DFT results

F6SrW [R-3]
functional: r2SCAN+U
5d-projected electron count per W site in the occupied bands: 3.3
tungsten 5d band centre (filled states only, valence band top at zero): -3.98 eV
2p-projected electron count per F site in the occupied bands: 5.6
fluorine 2p band centre (filled states only, valence band top at zero): -4.99 eV

Ba7Ru4O15Cl2 [R-3m]
functional: r²SCAN
3p-projected electron count per Cl site in the occupied bands: 5.8
Cl 3p-band center vs. EF (occupied states): -4.28 eV

RbLa2C6O6N6Cl [P63/m]
functional: r²SCAN
3p-projected electron count per Cl site in the occupied bands: 5.5
chlorine 3p band centre (filled states only, valence band top at zero): -0.84 eV

β-O6SU
functional: r²SCAN
6d-projected electron count per U site in the occupied bands: 1.7
uranium 6d band centre (filled states only, valence band top at zero): -3.76 eV
5f-projected electron count per U site in the occupied bands: 2.6
uranium 5f band centre (filled states only, valence band top at zero): -1.82 eV
3p-projected electron count per S site in the occupied bands: 1.2
sulfur 3p band centre (filled states only, valence band top at zero): -6.17 eV

Ca2CoNiO12Si4 [C2]
functional: r2SCAN+U
3d-projected electron count per Ni site in the occupied bands: 8.2
nickel 3d band centre (filled states only, valence band top at zero): -2.63 eV
3d-projected electron count per Co site in the occupied bands: 7.2
cobalt 3d band centre (filled states only, valence band top at zero): -2.14 eV
3p-projected electron count per Si site in the occupied bands: 0.9
silicon 3p band centre (filled states only, valence band top at zero): -5.52 eV

AsF11HNSXe [P-1]
functional: r2SCAN+rVV10
1s-projected electron count per H site in the occupied bands: 0.3
hydrogen 1s band centre (filled states only, valence band top at zero): -5.87 eV
5p-projected electron count per Xe site in the occupied bands: 4.9
xenon 5p band centre (filled states only, valence band top at zero): -2.48 eV
3p-projected electron count per S site in the occupied bands: 1.2
sulfur 3p band centre (filled states only, valence band top at zero): -8.42 eV

Cu4Si3Th [P4/mmm]
functional: r²SCAN
3p-projected electron count per Si site in the occupied bands: 3.2
Si 3p-band center vs. EF (occupied states): -3.58 eV

C6H20CuMnO16 [P-1]
functional: r2SCAN+U+rVV10
3d-projected electron count per Cu site in the occupied bands: 9.2
copper 3d band centre (filled states only, valence band top at zero): -1.98 eV
3d-projected electron count per Mn site in the occupied bands: 5.2
manganese 3d band centre (filled states only, valence band top at zero): -1.93 eV
1s-projected electron count per H site in the occupied bands: 0.4
hydrogen 1s band centre (filled states only, valence band top at zero): -7.36 eV

Fe6NiPt5 [Immm]
functional: r²SCAN
3d-projected electron count per Fe site in the occupied bands: 6.5
Fe 3d-band center vs. EF (occupied states): -3.23 eV
3d-projected electron count per Ni site in the occupied bands: 8.8
Ni 3d-band center vs. EF (occupied states): -2.09 eV
5d-projected electron count per Pt site in the occupied bands: 9.0
Pt 5d-band center vs. EF (occupied states): -3.84 eV

BaPd4F12 [Im-3m]
functional: r²SCAN
5p-projected electron count per Ba site in the occupied bands: 5.9
Ba 5p-band center vs. EF (occupied states): -10.72 eV
4d-projected electron count per Pd site in the occupied bands: 8.1
Pd 4d-band center vs. EF (occupied states): -2.39 eV
2p-projected electron count per F site in the occupied bands: 5.6
F 2p-band center vs. EF (occupied states): -4.11 eV

Tl5SbSe4 [C2/m]
functional: r2SCAN+rVV10
6s-projected electron count per Tl site in the occupied bands: 1.7
thallium 6s band centre (filled states only, valence band top at zero): -5.24 eV
6p-projected electron count per Tl site in the occupied bands: 1.2
5s-projected electron count per Sb site in the occupied bands: 1.9
antimony 5s band centre (filled states only, valence band top at zero): -8.20 eV
5p-projected electron count per Sb site in the occupied bands: 2.4

FeIn2Na3O6 [C2/m]
functional: r2SCAN+U
3d-projected electron count per Fe site in the occupied bands: 5.6
iron 3d band centre (filled states only, valence band top at zero): -5.59 eV
5s-projected electron count per In site in the occupied bands: 0.6
indium 5s band centre (filled states only, valence band top at zero): -4.56 eV
5p-projected electron count per In site in the occupied bands: 0.7
indium 5p band centre (filled states only, valence band top at zero): -2.99 eV